Simulation summary

HSE06 gives Ca₂Ga₃Hg₄Mg (space group P4̄m2) a computed E_gap of 0.00 eV.
HSE06 predicts that FePt6Cu (space group P4/mmm) has a computed E_gap of 0.00 eV.
PBEsol+DMFT gives Ag₂Co₃Mo₂ (space group R3m) a computed E_gap of 0.00 eV.
HSE06+D3(BJ) predicts that Ga₄In₂S₃Te₃ (space group Cm) (shear strain of +4.5% between the [010] and [001] directions) has a computed E_gap of 1.86 eV.
HSE06 gives TaMnIrRh (space group I-4m2) (remark: doubtful: it relaxed to a cell whose proportions differ from the given one's by over 8%) a computed E_gap of 0.00 eV.
mTASK predicts that CoH₅Sr₂ (space group I4mm) has a computed E_gap of 1.06 eV.
HSE06 gives Au₅S₄Y (space group P1̄) a computed E_gap of 1.20 eV.
HSE06 gives HfFe2Pd9 (space group P4/mmm) (+2% biaxial strain in the (110) plane) a computed E_gap of 0.00 eV.
HISS gives Ag₂SrTe₂ (space group C2/c) a computed E_gap of 2.13 eV.
HSE06 gives AgInOS (space group P21/c) (on the lattice of AgGaOS) a computed E_gap of 1.28 eV.
HSE06 predicts that AuI₄Tl (space group C2/m) (under an applied pressure of 2 GPa) has a computed E_gap of 0.82 eV.
GGA-PBEsol gives Ag₃Ba₂Sn₃SrY₃ (space group Imm2) ((100) plane strained biaxially by +2%) a computed E_gap of 0.00 eV.